Computed values

formula  space group  case  theory  remark  result
alpha-Al<sub>2</sub>O<sub>3</sub>  R-3c  Ge-Mg pair (GeAl–MgAl), charge -1, spin 1/2, about C3 symmetry  PBEsol on HSE06 geometries  this charge is never the stable one  N↑ − N↓ summed over all Al atoms 0.03 electrons; N↑ − N↓ summed over all Ge atoms 0.37 electrons; N↑ − N↓ summed over all Mg atoms 0.00 electrons; N↑ − N↓ summed over all O atoms 0.60 electrons
galena (PbS)  Fm-3m  La atom occupying a Pb lattice site (LaPb), with the pure elements as reservoirs  r2SCAN+rVV10 with HSE06 band edges  not checked against measurements  formation energy (E<sub>F</sub> = E<sub>g</sub>/2) -4.41 eV; favored charge state for the Fermi level at the gap center 1 e
CH<sub>3</sub>O adsorbed on F-precovered Rh(111) with 11.9 F atoms per nm²  -  1.01 nm² cell  rev-vdW-DF2  -  nearest-neighbour O_ads–Rh_surf distance 2.04 angstrom; internal C-H bond length of the adsorbate 1.10 angstrom; internal C-O bond length of the adsorbate 1.46 angstrom
MFM capacitor at V = 0 (film: Pca21 Hf<sub>0.5</sub>Zr<sub>0.5</sub>O<sub>2</sub> (001), both electrodes: TaC (111) with C termination)  -  8 cation planes thick, ordered alloy, rock-salt TaC strained to fit the film, single domain, polarization counted from cubic fluorite  PBEsol on r2SCAN+rVV10 geometries  the same calculation in HSE06 missed its lab check; an electrode reconstructed; an interface reacted  electron barrier height for polarization directed toward the interface 2.34 eV; Schottky barrier for holes Φ<sub>Bp</sub> (P toward the contact) 1.76 eV